| Formula | Symmetry | Case | Functional | Result |
|---|---|---|---|---|
| barium lanthanum selenide (BaLa2Se3) | P-3m1 | neutral antisite Ba on the La sublattice, simulation box of 24 atoms | DFT-HSE06 | N(E) within ~0.4 eV of E_F 0.319 states/eV per atom |
| hafnium niobium silver germanide (HfNbAg2Ge4) | Imma | - | DFT-PBEsol | N(E) within ~0.4 eV of E_F 0.255 states/eV per atom; alloy formation enthalpy from the P4/nmm parent compounds HfAgGe2 and NbAgGe2 -5.355 meV atom⁻¹ |
| iron boride (FeB) | Cmcm | Mo on the Fe site, on 1 of 12 sublattice sites | AM05 | N(E) within ~0.4 eV of E_F 0.741 states/eV per atom; electron spin polarization in an energy window around E_F -41.33 %; M_tot per cell 17.35 μB; largest single-site spin moment (m_max) 1.748 μB |
| Fe3Ni5 intermetallic | Cmmm | - | WC | N(E) within ~0.4 eV of E_F 0.839 states/eV per atom; electron spin polarization in an energy window around E_F -51.79 %; largest single-site spin moment (m_max) 2.740 μB |
| ordered YCu2Ga0.5Al1.5 | P-4m2 | - | DFT (LDA) | N(E) within ~0.4 eV of E_F 0.481 states/eV per atom |
| W8Cr intermetallic | I4/mmm | - | r2SCAN+rVV10 | N(E) within ~0.4 eV of E_F 0.465 states/eV per atom |
| tantalum niobium carbide (TaNbC) | P3m1 | - | DFT (LDA) | N(E) within ~0.4 eV of E_F 0.410 states/eV per atom |
| Cr2Mn3Al intermetallic | P4/mmm | Mo on the Cr site, on 1 of 8 sublattice sites | DFT-HSE06 | N(E) within ~0.4 eV of E_F 0.261 states/eV per atom |
| Pt9In2Bi intermetallic | P4/mmm | As on the Bi site, on 1 of 4 sublattice sites | DFT-PBEsol | N(E) within ~0.4 eV of E_F 0.504 states/eV per atom |
| Ta2RuCo5 intermetallic | Cmmm | - | HSE12s | N(E) within ~0.4 eV of E_F 0.241 states/eV per atom |
| WFeIr6 intermetallic | P4/mmm | neutral Ir vacancy (site 1 of 2), simulation box of 32 atoms | DFT-HSE06 | N(E) within ~0.4 eV of E_F 0.440 states/eV per atom; M_tot per cell 0.000 μB; largest single-site spin moment (m_max) 3.734 μB |
| Ba2SrAu intermetallic | P4/mmm | - | HSE12 | N(E) within ~0.4 eV of E_F 0.817 states/eV per atom |